Computed values

Cs2Tl3Br5 (C2/m), neutral Tl vacancy (6-fold site), 30-atom cell, μi = μi(pure element)
functional: optPBE-vdW
remark: doubtful: it includes the strain energy of another functional's geometry
formation energy: 2.43 eV

I (iodine) (P2/c), neutral Cu interstitial, 32-atom cell, μi = μi(pure element)
functional: HSE06+D3(BJ)
remark: doubtful: it includes the strain energy of another functional's geometry
formation energy: 0.90 eV

Ta2Nb4CN5 (C2/m), neutral Nb vacancy (next to 6 N), 36-atom cell, μi = μi(pure element)
functional: HSE06 hybrid DFT
remark: doubtful: it includes the strain energy of another functional's geometry
formation energy: 2.58 eV

CaF2 (calcium fluoride) (P-62m), neutral Ca vacancy (site 2 of 2), F-rich environment, 27 atoms per supercell
functional: SOGGA
remark: doubtful: the cells may differ in a second way, such as a distortion that only some of them made, so their differences needn't come from the stated change
formation energy: 0.87 eV

HfZrSe2Te2 (P3m1), neutral Hf vacancy (next to 6 Te), 48-atom cell, from the pure elements
functional: r2SCAN-L
remark: doubtful: it includes the strain energy of another functional's geometry
formation energy: 4.48 eV

WMoRu4Ir2 (Amm2), neutral Mo vacancy, 32-atom cell, from the pure elements
functional: r2SCAN meta-GGA
formation energy: 3.97 eV

Ga6AlP6As (R3m), neutral P-on-Ga antisite (site 5 of 6), 42-atom cell, from the pure elements
functional: SevenNet-0 (machine-learned potential)
formation energy: 1.31 eV

Cu2NiSnO4 (P2/m), neutral Ni vacancy, 32-atom cell, from the pure elements
functional: N12
remark: doubtful: it includes the strain energy of another functional's geometry
formation energy: 1.35 eV